DFT results

Within PBEsol at r²SCAN's lattice, the nitrogen-germanium pair (NC–GeC) in cubic diamond (C) (charge 0, Cs symmetry) is found to have a mean separation of the defect's nitrogen atom from 2 neighbouring carbon atoms of 1.428 Å.